First-principles data

LaCoIrGe2 (space group I-4m2), neutral Ge interstitial, 25-atom cell | r²SCAN+rVV10 | N(E) within ~0.4 eV of E$_F$ 0.498 states/eV per atom
Ni3Ti-type Pt$_3$Zr, point defect $\mathrm{Y_{Zr}}$ (site 2 of 2), sublattice concentration 1/8 | r²SCAN | N(E) within ~0.4 eV of E$_F$ 0.319 states/eV per atom
Al$_{18}$Ni$_3$Ti$_2$Ta (space group #5) | TM | N(E) within ~0.4 eV of E$_F$ 0.392 states/eV per atom
Co$_2$VGe (space group #139) | HSE (remark: doubtful: this method may have relaxed the cell to another structure than the given one) | N(E) within ~0.4 eV of E$_F$ 0.180 states/eV per atom | spin polarisation near the Fermi level 98.50 % | largest single-site spin moment (m$_{max}$) 1.409 μB